First-principles data

r²SCAN gives AuNa2KO2 (Pnnm) a density ρ of 4.86 g/cm^3, an energy relative to competing phases of -22 meV/atom and a cohesive energy of 3.23 eV per atom. r²SCAN+rVV10 predicts that Nb7Sr6O21 (R-3) has a net spin moment of 0.00 μ_B/atom. r²SCAN+rVV10 predicts that Sc6BiTe5 (C2/m) has a net spin moment of 0.00 μ_B/atom. r²SCAN+rVV10 gives HfTaSe4 (C2/m) a ΔEf of -1.20 eV per atom.